We ran rev-vdW-DF2 on the band of the skeletal bend at C bonded to Mo and O (mixed with the skeletal bend at Mo bonded to five C and O; the 3rd highest in wavenumber of 4 such; one mode per cell) at the reacting site after the step Mo(CO)6 → Mo(CO)5* + CO on α-cristobalite SiO2(101) with 4.9 single silanols per nm² (1.6 nm² cell) (remark: not checked against measurements; the product may have lower forms) and found that its IIR per cell (E ⊥ surface) is 0.5 km/mol. When the band of the bend of SiH bonded to three Si (2 modes per cell) at the reacting site before the step SiH2Cl* → SiH* + HCl(g) (at two bonded surface atoms (Ge-SiH2Cl and Ge-H)) on Si(110) surface with all other sites capped by H (1.3 nm² cell) is calculated with rev-vdW-DF2 (remark: not checked against measurements), the IIR per cell (E ⊥ surface) is 1.4 km/mol. We ran rev-vdW-DF2 on the band of the O-H stretch of hydrogen-bonded OH bonded to two Al (the lower in wavenumber of 2 such; one mode per cell) at the reacting site after the step O-H* + MoCl5 → O-MoCl4* + HCl on hydroxylated alpha-Al2O3 (0001) carrying 15.3 × 10¹⁴ bridging OH/cm² (1.4 nm² cell) (remark: not checked against measurements; the product may have lower forms) and found that its IIR per cell (E ⊥ surface) is 1.4 km/mol. We ran rev-vdW-DF2 on the band of the antisymmetric N-H stretch of weakly hydrogen-bonded NH2 bonded to Hf and Si (one mode per cell) at the reacting site before the step N-HfCl3* + NH3 → N-HfCl2(NH2)* + HCl (earlier: HfCl4 binds at N-H and loses Cl as HCl) on (0001)-oriented β-Si3N4 with 6.0 NH2 and 6.0 NH surface species per nm² (1.5 nm² cell) (remark: not checked against measurements) and found that its IIR per cell (E ⊥ surface) is 11 km/mol. When the band of the antisymmetric Hf-Cl stretch of Cl bonded to Hf (2 modes per cell) at the reacting site after the step Ge-H* + HfCl4 → Ge-HfCl3* + HCl on Ge(100)-(2×1), with one H on each dimer atom (1.3 nm² cell) is calculated with r²SCAN+rVV10 (remark: not checked against measurements; this method's intensities are noisy on Si and Ge, and weak ones by twofold or more; the product may have lower forms), the IIR per cell (E ⊥ surface) is 1.1 km/mol. We ran r²SCAN+rVV10 on the band of the antisymmetric Hf-O stretch of O bonded to two Hf (mixed with the skeletal bend at Hf bonded to seven O; one mode per cell) at the reacting site before the step (O)2HfCl2* + H2O → (O)2HfCl(OH)* + HCl (earlier: HfCl4 binds at O-H and loses Cl as HCl, then the grafted group loses Cl as HCl to another O-H) on hydroxylated m-HfO2(-111) surface (OH coverage: 2.3 nm⁻² terminal, 2.3 nm⁻² bridging) (1.3 nm² cell) (remark: not checked against measurements) and found that its IIR per cell (E ⊥ surface) is 130 km/mol.